{"formula": "orthorhombic AgPSe", "sg": "Pnma", "xc": "DFT (r2SCAN)", "computed electronic band gap [eV]": 0.00}
{"formula": "BiInS2", "sg": "P-1", "xc": "DFT (r2SCAN)", "shear modulus [GPa]": 12, "E [GPa]": 31}
{"formula": "MnSn2O6", "sg": "P42/mnm", "xc": "hybrid DFT (HSE06)", "net magnetic moment μ [μ_B/atom]": 0.33}
{"formula": "orthorhombic DyPdGa2", "sg": "Cmcm", "xc": "DFT (r2SCAN)", "remark": "4f moments left out", "net magnetic moment μ [μ_B/atom]": 0.00}
{"formula": "orthorhombic BaTa6O16", "sg": "Amm2", "case": "(013)-oriented surface", "xc": "DFT (r2SCAN)", "surface energy [J/m2]": 1.12}
{"formula": "Ta2Al", "sg": "I4/mcm", "xc": "DFT (r2SCAN)", "density ρ [g/cm3]": 12.60, "formation energy ΔEcp relative to the most competing phases [meV atom⁻¹]": 96, "crystal binding energy relative to isolated atoms [eV per atom]": 6.71, "N(EF) [per eV per atom]": 0.54, "experimental value": "Ta2Al (P42/mnm): density = 12.774 g/cm³ (X-ray)"}
{"formula": "cubic Hg27TeS26", "sg": "F-43m", "xc": "HSEsol", "computed electronic band gap [eV]": 0.25}
{"formula": "hexagonal SrGa2 (strontium digallide)", "sg": "P6/mmm", "case": "(10-11)-oriented surface", "xc": "DFT (r2SCAN)", "Ead (intact N2, r2SCAN) [eV]": -0.22}
{"formula": "tetragonal Zr2TcSi2", "sg": "P4/mbm", "xc": "DFT (r2SCAN)", "volume per atom [A^3/atom]": 16.8}
{"formula": "rhombohedral In(OH)3 (indium(III) hydroxide)", "sg": "R-3", "case": "(11-20)-oriented surface", "xc": "DFT (r2SCAN)", "surface energy [J/m2]": 0.80}
{"formula": "trigonal Sc2N", "sg": "P-3m1", "xc": "DFT (r2SCAN)", "density ρ [g/cm3]": 3.57, "crystal binding energy relative to isolated atoms [eV per atom]": 5.70, "N(EF) [per eV per atom]": 0.443}
{"formula": "monoclinic Na2GeS3", "sg": "P21/c", "xc": "DFT (r2SCAN)", "formation energy per atom [eV per atom]": -1.00}